formula	symmetry	functional	result	experiment
lead iodide (PbI2)	No. 160	r²SCAN+rVV10	static permittivity 11.2	PbI2 (hexagonal, P-3m1): static permittivity 21
CuSiSe2Br	No. 31	DFT-HSE06	theoretical band gap 0.95 eV	-